## clean TiN(100), reaction C2H3O2* + H2 → AcOH + H* at a full inhibitor layer of acetic acid (bound by AcOH → C2H3O2* + ½ H2; 5.6 per nm²), 1.78 nm² cell, gas at 10 Pa
transition-state theory on optB88-vdW//r2SCAN+rVV10 results
remark: r2SCAN+rVV10 missed its lab check on layers' densities and losses; a lower path may exist; the saddle may be that of another motion; the top comes before the co-reactant splits
lg(r$_{net}$ / s⁻¹) per site, competing pathways excluded, T = 150 °C: -27.7
lg(r$_{net}$ / s⁻¹) per site, competing pathways excluded, T = 250 °C: -21.0
lg(r$_{net}$ / s⁻¹) per site, competing pathways excluded, T = 350 °C: -16.4
lg(r$_{net}$ / s⁻¹) per site, competing pathways excluded, T = 450 °C: -13.2

## a-HfO$_{2}$ with an OH site density of 6.7 sites/nm², reaction Hf(NMe2)4 → HfC8H24N4(H)* (in which the surface's O-H bond parts, with what it took from the surface in brackets; Hf(NMe2)4 = tetrakis(dimethylamido)hafnium) at a full inhibitor layer of octylphosphonic acid (bound by OctPO3H2 + OH* → PC8H17O3* + H* + H2O; 5.0 per nm²), 1.19 nm² cell, gas at 10 Pa
transition-state theory on HSE06-D3(BJ)//r2SCAN+rVV10 results
remark: not checked against measurements; from a constrained structure, not a true saddle; one patch of a glass that a learned potential made; the final products' energy is unknown; the reference layer relaxed to a lower form; with estimated vibrations
lg(r$_{net}$ / s⁻¹) per site, competing pathways excluded, T = 150 °C: -121.9
lg(r$_{net}$ / s⁻¹) per site, competing pathways excluded, T = 250 °C: -99.7
lg(r$_{net}$ / s⁻¹) per site, competing pathways excluded, T = 350 °C: -84.5

## Ru (10-10), bare, reaction Ru(EtCp)2 → C14H17Ru* + H* (by C-H scission; Ru(EtCp)2 = bis(ethylcyclopentadienyl)ruthenium) at a full inhibitor layer of aniline (bound by aniline → C6H6N* + ½ H2; 3.3 per nm²), less one molecule per cell,, 0.92 nm² cell, gas at 10 Pa
transition-state theory on optB88-vdW//r2SCAN+rVV10 results
remark: not checked against measurements; assumes that the H is carried off; crowded by its periodic images; its electronic state is in doubt; r2SCAN+rVV10's magnetism here may be an artefact; with estimated vibrations
lg(r$_{net}$ / s⁻¹) per site, competing pathways excluded, T = 150 °C: 4.2
lg(r$_{net}$ / s⁻¹) per site, competing pathways excluded, T = 250 °C: 4.1
lg(r$_{net}$ / s⁻¹) per site, competing pathways excluded, T = 350 °C: 4.1

## α-cristobalite SiO$_{2}$(101) surface with 4.9 Si-H groups per nm², reaction Si-H* + RuO4 → Si-(RuO4·H)*, 1.63 nm² cell, gas at 10 Pa
transition-state theory on ωB97M-V//r2SCAN+rVV10 results
remark: r2SCAN+rVV10 missed its lab check on sticking probabilities; a lower, reacted state exists
lg(r$_{net}$ / s⁻¹) per site, competing pathways excluded, T = 150 °C: -2.3
lg(r$_{net}$ / s⁻¹) per site, competing pathways excluded, T = 250 °C: -1.7
lg(r$_{net}$ / s⁻¹) per site, competing pathways excluded, T = 350 °C: -1.2
lg(r$_{net}$ / s⁻¹) per site, competing pathways excluded, T = 450 °C: -0.9

## Cu (100), bare, reaction MoCl5 → MoCl4* + Cl* at a full inhibitor layer of (dimethylamino)trimethylsilane (bound by SiMe3(NMe2) → SiC5H14N* + ½ H2; 2.0 per nm²), 1.01 nm² cell, gas at 10 Pa
transition-state theory on optB88-vdW//r2SCAN+rVV10 results
remark: not checked against measurements; an unconfirmed saddle; the adsorbed precursor is ionized, so this holds only at about one per cell; with estimated vibrations
lg(r$_{net}$ / s⁻¹) per site, competing pathways excluded, T = 250 °C: 4.1
lg(r$_{net}$ / s⁻¹) per site, competing pathways excluded, T = 400 °C: 3.1
lg(r$_{net}$ / s⁻¹) per site, competing pathways excluded, T = 550 °C: 0.3

## O-precovered Mo(110) (θ = 0.5 ML, threefold hollows, 2×1 structure), reaction [C4H9S]* + Ru(tmm)(CO)3 → [C4H9S]Ru(tmm)(CO)2* + CO (Ru(tmm)(CO)3 = tricarbonyl(trimethylenemethane)ruthenium) at a full inhibitor layer of butanethiol (bound by BuSH → C4H9S* + ½ H2; 5.0 per nm²), 1.82 nm² cell, gas at 10 Pa
transition-state theory on optB88-vdW//r2SCAN+rVV10 results
remark: not checked against measurements; from a constrained structure, not a true saddle; the final products' energy is unknown; with estimated vibrations
lg(r$_{net}$ / s⁻¹) per site, competing pathways excluded, T = 150 °C: -30.9
lg(r$_{net}$ / s⁻¹) per site, competing pathways excluded, T = 250 °C: -25.3
lg(r$_{net}$ / s⁻¹) per site, competing pathways excluded, T = 350 °C: -21.4

## (2×1)-reconstructed Si$_{0.5}$Ge$_{0.5}$(100) with each dimer atom capped by one H, reaction Si3H8 → SiH(SiH3)2* + H* (opening one of the surface's Si-Ge bonds), 1.22 nm² cell, gas at 10 Pa
transition-state theory on HSE06-D3(BJ)//r2SCAN+rVV10 results
remark: r2SCAN+rVV10 missed its lab check on sticking probabilities; one random arrangement of the alloy; with estimated vibrations
lg(r$_{net}$ / s⁻¹) per site, competing pathways excluded, T = 150 °C: -17.1
lg(r$_{net}$ / s⁻¹) per site, competing pathways excluded, T = 250 °C: -13.7
lg(r$_{net}$ / s⁻¹) per site, competing pathways excluded, T = 350 °C: -11.4
lg(r$_{net}$ / s⁻¹) per site, competing pathways excluded, T = 450 °C: -9.8

## Co (0001), bare, reaction C6H9* + H2O → hexyne + OH* at a full inhibitor layer of 3-hexyne (bound by hexyne → C6H9* + ½ H2; 3.4 per nm²), 1.47 nm² cell, gas at 10 Pa
transition-state theory on rev-vdW-DF2//r2SCAN+rVV10 results
remark: r2SCAN+rVV10 missed its lab check on layers' densities and losses; a higher saddle may lie on the way; the loss may only thin the layer
lg(r$_{net}$ / s⁻¹) per site, competing pathways excluded, T = 150 °C: -8.0
lg(r$_{net}$ / s⁻¹) per site, competing pathways excluded, T = 250 °C: -6.3
lg(r$_{net}$ / s⁻¹) per site, competing pathways excluded, T = 350 °C: -5.1
lg(r$_{net}$ / s⁻¹) per site, competing pathways excluded, T = 450 °C: -4.2

## O-precovered W(110) (θ = 0.5 ML, threefold hollows, 2×1 structure), reaction Ru(EtCp)2 → C14H17Ru* + H* (by C-H scission, on the surface's metal atoms; Ru(EtCp)2 = bis(ethylcyclopentadienyl)ruthenium) at a full inhibitor layer of (dimethylamino)trimethylsilane (bound by SiMe3(NMe2) → SiC3H9* + C2H6N*; 1.2 per nm²), less one molecule per cell,, 1.70 nm² cell, gas at 10 Pa
transition-state theory on optB88-vdW//r2SCAN+rVV10 results
remark: not checked against measurements; assumes that the H is carried off; with estimated vibrations
lg(r$_{net}$ / s⁻¹) per site, competing pathways excluded, T = 150 °C: 3.9
lg(r$_{net}$ / s⁻¹) per site, competing pathways excluded, T = 250 °C: 3.5
lg(r$_{net}$ / s⁻¹) per site, competing pathways excluded, T = 350 °C: 2.9

## amorphous MoO$_{3}$ with 4.1 × 10¹⁴ OH/cm² (model of Mo native oxide), reaction Ru(EtCp)2 → C14H17Ru* + H* (by C-H scission; Ru(EtCp)2 = bis(ethylcyclopentadienyl)ruthenium) at a full inhibitor layer of butylphosphonic acid (bound by BuPO3H2 + OH* → PC4H10O3* + H2O; 3.4 per nm²), 1.46 nm² cell, gas at 10 Pa
transition-state theory on optB88-vdW//r2SCAN+rVV10 results
remark: not checked against measurements; a structure isn't fully relaxed; from a constrained structure, not a true saddle; one patch of a glass that a learned potential made; the product can fall back, so it assumes a further step that takes 1 s; with estimated vibrations
lg(r$_{net}$ / s⁻¹) per site, competing pathways excluded, T = 150 °C: -20.0
lg(r$_{net}$ / s⁻¹) per site, competing pathways excluded, T = 250 °C: -16.3
lg(r$_{net}$ / s⁻¹) per site, competing pathways excluded, T = 350 °C: -14.6

## Si(100)-(2×1), with one NH2 and one H on each dimer, and every NH2 on the same side of the row, reaction Si-H* + MoCl5 → Si-Cl* + MoHCl4, 1.18 nm² cell, gas at 10 Pa
transition-state theory on HSE06-D3(BJ)//r2SCAN+rVV10 results
remark: r2SCAN+rVV10 missed its lab check on sticking probabilities; includes a rearrangement of the surface; its electronic state is in doubt; the adsorbed molecule has a nearly broken bond; with estimated vibrations
lg(r$_{net}$ / s⁻¹) per site, competing pathways excluded, T = 150 °C: -14.6
lg(r$_{net}$ / s⁻¹) per site, competing pathways excluded, T = 250 °C: -9.6
lg(r$_{net}$ / s⁻¹) per site, competing pathways excluded, T = 350 °C: -6.2
lg(r$_{net}$ / s⁻¹) per site, competing pathways excluded, T = 450 °C: -3.7